Calculated properties

| Formula | Symmetry | System | Method | Remark | Result |
|---|---|---|---|---|---|
| ordered LaIn$_{0.5}$Ga$_{0.5}$O$_{3}$ | R$\bar{3}$, #148 | - | PBE+D3 | doubtful: it includes the strain energy of another functional's geometry | energy relative to the composition-weighted average of LaGaO$_{3}$ and LaInO$_{3}$ in their R$\bar{3}$c forms 9.612 meV atom⁻¹ |
| TiGa3N4 | Pm-3m | - | GGA-PBE | - | cell parameter a 4.304 Å |
| In2Ga3P5 | Imm2 | (100) surface, 8.0 Å film | GGA-PBE | - | VBM depth below vacuum 5.33 eV |
| CaReH$_{9}$ | P6$_{3}$/mmc, #194 | - | HSE06@PBE | - | theoretical bandgap 4.44 eV |
| GeSiN$_{2}$O | Cm, #8 | P substituting for O (next to 2 Si), 1 of 6 replaced | GGA-PBEsol | - | cell parameter a 5.623 Å; b-axis lattice constant 9.394 Å; c 4.980 Å; mean distance between the dopant and its 2 nearest neighbours 2.215 Å; relative change in volume per atom 2.626 % |
| Y2ScAlO6 | R3 | - | DFT-LDA | doubtful | CBM effective mass 1.65 m₀ |
| Si$_{2}$CGe | P3m1, #156 | B substituting for C (site 2 of 2), 1 of 8 replaced | GFN1-xTB (tight binding) | - | density of states within about 0.4 eV of the Fermi energy 0.085 states/eV per atom |
| stranskiite (CuZn$_{2}$As$_{2}$O$_{8}$) | - | (001)-oriented surface, 18.8 Å slab | r²SCAN | - | net spin moment 0.08 μB per atom |